First-principles data

crystal & case & functional & result \\
\hline
gas-phase reaction Zr(OiPr)4 + H2S → Zr(OiPr)3(SH) + iPrOH & - & PBE0-D3(BJ) & absolute wavenumber of the transition state's imaginary normal mode 784 cm-1; breaking S-H bond length in the transition state 1.556 Å; breaking Zr-O bond length in the transition state 2.093 Å; forming O-H bond length in the transition state 1.299 Å; forming Zr-S bond length in the transition state 2.943 Å \\
the gas-phase reaction MoO2(tBu-amd)2 + NH3 → MoO2(NH2)(tBu-amd) + HtBu-amd & tBu-amd: N,N'-di-tert-butylacetamidinato & PBE0-D3(BJ) & absolute wavenumber of the transition state's imaginary normal mode 1032 cm-1; breaking N-H bond length in the transition state 1.231 Å; breaking Mo-N bond length in the transition state 3.225 Å; forming N-H bond length in the transition state 1.343 Å; forming Mo-N bond length in the transition state 2.151 Å \\
gas-phase reaction Si(CH3)3(OC(CF3)(CHC(CF3)(O))) → Si(CH3)3(OH) + CF3CCC(CF3)O & - & PBE0-D3(BJ) & modulus of the imaginary harmonic frequency of the transition structure 1489 cm-1; C-H bond length in the transition state (breaking bond) 1.566 Å; C-O bond length in the transition state (breaking bond) 1.47 Å; O-H bond length in the transition state (forming bond) 1.156 Å \\
gas-phase reaction SeH(hmds) → Se + SiMe3(NHSiMe3) & hmds: bis(trimethylsilyl)amido & PBE0-D3(BJ) & absolute wavenumber of the transition state's imaginary normal mode 1462 cm-1; breaking Se-H bond length in the transition state 1.563 Å; breaking Se-N bond length in the transition state 2.030 Å; forming N-H bond length in the transition state 1.433 Å \\